Computed values

Compound & Space group & Case & Theory & Result \\
\hline
MgHgZn2S4 & I-42m & Li on Mg's site, in the growth that favours it most & r2SCAN with HSE06 band edges & formation energy with Fermi level in mid gap 0.11 eV \\
ordered Cd0.5Zn0.5Se (102) surface & I-42d & Se-terminated, with Cd2Zn2Se2 beneath & r2SCAN+rVV10 & tensile surface stress averaged over directions 0.3 N/m \\
MoO2(TeO3) & P2_1/c & - & r2SCAN+rVV10 & volume 13.4 Å³ per atom \\
HfIr3 (100) surface & Pm-3m & terminated by 2 Ir, with HfIr beneath & r2SCAN meta-GGA & work function 5.05 eV \\